First-principles data

compound & space group & case & functional & remark & specific surface energy [J/m^2] \\
\hline
ruthenium aluminum silicide (Ru16AlSi15) & Fm-3m & (211)-oriented surface & r²SCAN & - & 2.17 \\
AsGa3O7 & R3m & (01-11)-oriented surface & r²SCAN & may be polar & 1.42 \\